Fe8Co4GaGe3 (space group P-43m) / hybrid DFT (HSE06) / computed band gap: 0.00 eV
InHfZr2N4 (space group #10) / DFT (PBEsol) / energy of formation: -1.24 eV per atom
Ru4Au5 (space group #139) / SevenNet-l3i5 (machine-learned potential) / elastic constant C44: 32.08 GPa / Poisson's ratio (Hill average): 0.418 / longitudinal speed of sound in a polycrystal: 3.592 km/s / transverse speed of sound in a polycrystal: 1.347 km/s / elastic Debye temperature: 178.2 K
BaMn2In2 (space group #139) / PBEsol+SOC / net moment: 0.00 μB per atom
ordered TlRbTe0.5Se0.5 (space group #15), lattice parameters set to Cs2Rb2TeSe values / r2SCANh / computed band gap: 1.47 eV
CaPb3 (space group #221) / DFT (PBEsol) (remark: doubtful) / density of states within about 0.2 eV of the Fermi level: 0.493 states/eV per atom / mean Fermi velocity: 4.934 10⁵ m/s
Pt5NiAs (space group #123) / r2SCAN+rVV10 / energy of formation: -0.12 eV per atom
La5As4Bi (space group #166) / MS0 (remark: doubtful: it includes the strain energy of another functional's geometry) / energy of formation: -1.55 eV per atom
Ca2Pd6Ga (space group C2/m) / HISS / density of states within about 0.2 eV of the Fermi level: 0.227 states/eV per atom
In4NPBi2 (space group P3m1), at 4 GPa / DFT (PBEsol) / volume: 23.5 Å³ per atom
Cs2Ag3I2Br3 (space group #12) / DFT-LDA / computed band gap: 1.87 eV
Rh5MgAl4 (space group #123) / DFT (r2SCAN) / density of states within about 0.2 eV of the Fermi level: 0.173 states/eV per atom
In5GaAs2Sb4 (space group #6), +1% [010] uniaxial strain, lateral dimensions fixed / DFT (r2SCAN) / mean distance to the nearest neighbour: 2.889 Å / shortest distance from Sb to its first shell of neighbours: 2.981 Å / longest distance from Sb to its first shell of neighbours: 3.126 Å
PuBr3, sheet / hybrid DFT (HSE06) / net moment: 1.25 μB per atom
ordered CuIn0.5Al0.5O2 (space group #10), at p = 3 GPa / DFT (PBEsol) / volume: 11.5 Å³ per atom
TiAl8 (space group #139) / DFT (r2SCAN) / volume: 16.0 Å³ per atom